{"compound": "RhAuBi6", "space_group": "C2/m", "method": "r2SCAN+rVV10", "plasma frequency [eV]": 3.15, "rms Fermi velocity [×10⁵ m/s]": 4.62, "resistivity times mean free path [×10⁻¹⁶ Ω m²]": 25.5, "lowest plasma frequency [eV]": 3.06, "highest plasma frequency [eV]": 3.30, "resistivity times mean free path along best axis [×10⁻¹⁶ Ω m²]": 23.1}
{"compound": "Eu3Rh4Al12", "space_group": "P6_3/mmc", "method": "r2SCAN", "plasma frequency [eV]": 1.92, "rms Fermi velocity [×10⁵ m/s]": 2.21, "resistivity times mean free path [×10⁻¹⁶ Ω m²]": 38.7, "lowest plasma frequency [eV]": 1.20, "highest plasma frequency [eV]": 2.19, "resistivity times mean free path along best axis [×10⁻¹⁶ Ω m²]": 30.8}
{"compound": "HfRh2IrB", "space_group": "P4/mmm", "method": "r2SCAN", "plasma frequency [eV]": 0.88, "rms Fermi velocity [×10⁵ m/s]": 3.30, "resistivity times mean free path [×10⁻¹⁶ Ω m²]": 236, "lowest plasma frequency [eV]": 0.81, "highest plasma frequency [eV]": 1.02, "resistivity times mean free path along best axis [×10⁻¹⁶ Ω m²]": 157}
{"compound": "NiPd2Zn3", "space_group": "P4/mmm", "method": "r2SCAN", "plasma frequency [eV]": 6.57, "rms Fermi velocity [×10⁵ m/s]": 8.25, "resistivity times mean free path [×10⁻¹⁶ Ω m²]": 10.7, "lowest plasma frequency [eV]": 5.90, "highest plasma frequency [eV]": 7.75, "resistivity times mean free path along best axis [×10⁻¹⁶ Ω m²]": 8.69}
{"compound": "Ir5CuGa6", "space_group": "P2/m", "method": "r2SCAN", "plasma frequency [eV]": 4.73, "rms Fermi velocity [×10⁵ m/s]": 6.93, "resistivity times mean free path [×10⁻¹⁶ Ω m²]": 16.3, "lowest plasma frequency [eV]": 3.65, "highest plasma frequency [eV]": 6.20, "resistivity times mean free path along best axis [×10⁻¹⁶ Ω m²]": 10.1}
{"compound": "CoNi12Rh3", "space_group": "P4/mmm", "method": "r2SCAN", "plasma frequency [eV]": 5.45, "rms Fermi velocity [×10⁵ m/s]": 3.51, "resistivity times mean free path [×10⁻¹⁶ Ω m²]": 7.38, "lowest plasma frequency [eV]": 5.24, "highest plasma frequency [eV]": 5.56, "resistivity times mean free path along best axis [×10⁻¹⁶ Ω m²]": 7.00}
{"compound": "Ti2IrN", "space_group": "R-3m", "method": "r2SCAN", "plasma frequency [eV]": 5.35, "rms Fermi velocity [×10⁵ m/s]": 4.39, "resistivity times mean free path [×10⁻¹⁶ Ω m²]": 8.14, "lowest plasma frequency [eV]": 3.16, "highest plasma frequency [eV]": 6.16, "resistivity times mean free path along best axis [×10⁻¹⁶ Ω m²]": 6.31}
{"compound": "Sc5Se4S", "space_group": "Immm", "method": "r2SCAN", "plasma frequency [eV]": 5.21, "rms Fermi velocity [×10⁵ m/s]": 5.86, "resistivity times mean free path [×10⁻¹⁶ Ω m²]": 11.2, "lowest plasma frequency [eV]": 4.77, "highest plasma frequency [eV]": 5.76, "resistivity times mean free path along best axis [×10⁻¹⁶ Ω m²]": 9.68}
{"compound": "Mg2NbIr2", "space_group": "Cmmm", "method": "r2SCAN", "plasma frequency [eV]": 5.11, "rms Fermi velocity [×10⁵ m/s]": 5.68, "resistivity times mean free path [×10⁻¹⁶ Ω m²]": 11.6, "lowest plasma frequency [eV]": 4.81, "highest plasma frequency [eV]": 5.46, "resistivity times mean free path along best axis [×10⁻¹⁶ Ω m²]": 10.7}
{"compound": "Ag6MnGeS8", "space_group": "F-43m", "method": "r2SCAN", "plasma frequency [eV]": 1.80, "rms Fermi velocity [×10⁵ m/s]": 2.34, "resistivity times mean free path [×10⁻¹⁶ Ω m²]": 37.7, "spin polarisation of current [%]": 43}
{"compound": "AgMnI4", "space_group": "I-4", "method": "r2SCAN+U+rVV10", "plasma frequency [eV]": 1.95, "rms Fermi velocity [×10⁵ m/s]": 2.73, "resistivity times mean free path [×10⁻¹⁶ Ω m²]": 40.5, "lowest plasma frequency [eV]": 1.85, "highest plasma frequency [eV]": 1.99, "resistivity times mean free path along best axis [×10⁻¹⁶ Ω m²]": 38.3}
{"compound": "Ni3Cu", "space_group": "P-6m2", "method": "r2SCAN", "plasma frequency [eV]": 6.28, "rms Fermi velocity [×10⁵ m/s]": 4.57, "resistivity times mean free path [×10⁻¹⁶ Ω m²]": 7.53, "lowest plasma frequency [eV]": 5.54, "highest plasma frequency [eV]": 6.61, "resistivity times mean free path along best axis [×10⁻¹⁶ Ω m²]": 6.30}
{"compound": "HfZrNi2Cu2In2", "space_group": "P-4m2", "method": "r2SCAN", "plasma frequency [eV]": 3.60, "rms Fermi velocity [×10⁵ m/s]": 4.54, "resistivity times mean free path [×10⁻¹⁶ Ω m²]": 17.7, "lowest plasma frequency [eV]": 3.59, "highest plasma frequency [eV]": 3.61, "resistivity times mean free path along best axis [×10⁻¹⁶ Ω m²]": 17.6}
{"compound": "Zr3Nb2Ga3", "space_group": "P6_3/mcm", "method": "r2SCAN", "plasma frequency [eV]": 2.52, "rms Fermi velocity [×10⁵ m/s]": 3.22, "resistivity times mean free path [×10⁻¹⁶ Ω m²]": 29.3, "lowest plasma frequency [eV]": 2.22, "highest plasma frequency [eV]": 3.05, "resistivity times mean free path along best axis [×10⁻¹⁶ Ω m²]": 24.3}
{"compound": "Pd4Pt2Ag", "space_group": "R-3m", "method": "r2SCAN", "plasma frequency [eV]": 6.30, "rms Fermi velocity [×10⁵ m/s]": 4.11, "resistivity times mean free path [×10⁻¹⁶ Ω m²]": 6.87, "lowest plasma frequency [eV]": 5.00, "highest plasma frequency [eV]": 6.85, "resistivity times mean free path along best axis [×10⁻¹⁶ Ω m²]": 5.49}
{"compound": "TaNb3N", "space_group": "P2/m", "method": "r2SCAN", "plasma frequency [eV]": 3.94, "rms Fermi velocity [×10⁵ m/s]": 4.21, "resistivity times mean free path [×10⁻¹⁶ Ω m²]": 14.4, "lowest plasma frequency [eV]": 3.76, "highest plasma frequency [eV]": 4.10, "resistivity times mean free path along best axis [×10⁻¹⁶ Ω m²]": 13.2}